Computed values

| crystal | case | method | remark | result |
|---|---|---|---|---|
| Ru_Si substitutional defect at the (110) twin boundary of MnP-type NiSi | 1.47 at/nm² of solute | r2SCAN + Landauer transport | this method missed its lab check on pure metals' clean boundaries; may not be converged | impurity-induced excess boundary resistance (resistance × area) 0.48 fΩ m²; AR 1.65 fΩ m²; mean electron reflectivity 49.9 %; area-normalized Landauer conductance 0.3033 ×10¹⁵ S/m² |
| S at the interface of a Σ13 (320)[001] symmetric tilt bicrystal of fcc Cu | substitutional solute on the Cu site, 1.45 atoms nm⁻² | PBEsol + Landauer transport | the same calculation in r2SCAN missed its lab check on pure metals' clean boundaries; may not be converged | impurity-induced excess boundary resistance (resistance × area) 0.209 fΩ m²; AR 0.325 fΩ m²; mean electron reflectivity 27.5 %; area-normalized Landauer conductance 0.8461 ×10¹⁵ S/m² |
| Σ5 (310)[001] symmetric tilt GB in CsCl-type NiAl with Mo on Ni sites | 3.86 at/nm² of solute | LAK + Landauer transport | the same calculation in r2SCAN missed its lab check on pure metals' clean boundaries; may not be converged | impurity-induced excess boundary resistance (resistance × area) 0.25 fΩ m²; AR 0.845 fΩ m²; mean electron reflectivity 45.7 %; area-normalized Landauer conductance 0.5415 ×10¹⁵ S/m² |
| interstitial O impurity at the asymmetric Σ75 grain boundary (3 -4 0)/(2 -11 10) of bcc Mo, misorientation angle 52.2° | stability rank 135 (of 142 sites, from the most stable down) by ML interatomic potential, 0.67 solute atoms per nm² of area | LAK + Landauer transport | the same calculation in r2SCAN missed its lab check on pure metals' clean boundaries | impurity-induced excess boundary resistance (resistance × area) 0.044 fΩ m²; AR 1.04 fΩ m²; mean electron reflection probability for incidence from the (3 -4 0) grain 54.6 %; mean electron reflection probability for incidence from the (2 -11 10) grain 53.9 %; area-normalized Landauer conductance 0.5201 ×10¹⁵ S/m² |
| substitutional S on Ti sites at the (101) twin boundary in C54 TiSi$_2$ | solute loading 1.24 atoms nm⁻², a the shortest axis, c the longest | PBEsol + Landauer transport | the same calculation in r2SCAN missed its lab check on pure metals' clean boundaries; may not be converged | impurity-induced excess boundary resistance (resistance × area) 0.487 fΩ m²; AR 1.46 fΩ m²; mean electron reflectivity 48.4 %; area-normalized Landauer conductance 0.3320 ×10¹⁵ S/m² |
| W substituting for Al at the Σ3 (112)[1-10] symmetric tilt grain boundary in CsCl-type RuAl | 2.29 at/nm² of solute | r2SCAN + Landauer transport | this method missed its lab check on pure metals' clean boundaries; may not be converged | impurity-induced excess boundary resistance (resistance × area) 0.149 fΩ m²; AR 0.804 fΩ m²; mean electron reflectivity 52.4 %; area-normalized Landauer conductance 0.6513 ×10¹⁵ S/m² |
| Mn guest atoms at the symmetric (11-22)[1-100] tilt boundary of hcp Ru | substitutional solute on the Ru site, 1.06 atoms nm⁻² | r2SCAN + Landauer transport | this method missed its lab check on pure metals' clean boundaries; the functionals differ widely on the added resistance; what a magnetic solute adds depends strongly on the functional; may not be converged | impurity-induced excess boundary resistance (resistance × area) 0.059 fΩ m²; AR 0.451 fΩ m²; mean electron reflectivity 43.1 %; area-normalized Landauer conductance 0.9561 ×10¹⁵ S/m² |
| sulfur at a coherent Σ3 (111)[1-10] twin boundary in face-centered cubic iridium | substitutional solute on the Ir site, 5.21 atoms nm⁻² | r2SCAN + Landauer transport | this method missed its lab check on pure metals' clean boundaries; may not be converged | impurity-induced excess boundary resistance (resistance × area) 0.517 fΩ m²; AR 0.615 fΩ m²; mean electron reflectivity 53.8 %; area-normalized Landauer conductance 0.8752 ×10¹⁵ S/m² |
| P at the Σ5 [001] symmetric tilt grain boundary with (310) boundary plane in fcc Rh | interstitial segregant, 1.09 atoms/nm² of boundary | r2SCAN + Landauer transport | this method missed its lab check on pure metals' clean boundaries; may not be converged | impurity-induced excess boundary resistance (resistance × area) -0.022 fΩ m²; AR 0.503 fΩ m²; mean electron reflectivity 54.3 %; area-normalized Landauer conductance 1.080 ×10¹⁵ S/m² |
| Ta substituting for Al at the Σ5 (210)[001] symmetric tilt grain boundary in L12 Al3Sc | 0.89 solute atoms per nm² | r2SCAN + Landauer transport | this method missed its lab check on pure metals' clean boundaries; may not be converged | impurity-induced excess boundary resistance (resistance × area) 0.59 fΩ m²; AR 2.13 fΩ m²; mean electron reflectivity 55.1 %; area-normalized Landauer conductance 0.2586 ×10¹⁵ S/m² |
| B at the Σ = 9 (114)[1-10] symmetric tilt grain boundary in bcc W | interstitial segregant, 2.35 atoms/nm² of boundary | LAK + Landauer transport | the same calculation in r2SCAN missed its lab check on pure metals' clean boundaries; may not be converged | impurity-induced excess boundary resistance (resistance × area) -0.14 fΩ m²; AR 1.40 fΩ m²; mean electron reflectivity 51.8 %; area-normalized Landauer conductance 0.3694 ×10¹⁵ S/m² |
| (101) symmetric tilt grain boundary about the [010] axis in θ-CuAl$_2$, with S replacing Cu | 1.08 at/nm² of solute | LAK + Landauer transport | the same calculation in r2SCAN missed its lab check on pure metals' clean boundaries; a lower structure of the clean boundary exists; may not be converged | impurity-induced excess boundary resistance (resistance × area) 0.145 fΩ m²; AR 0.822 fΩ m²; mean electron reflectivity 44.0 %; area-normalized Landauer conductance 0.5357 ×10¹⁵ S/m² |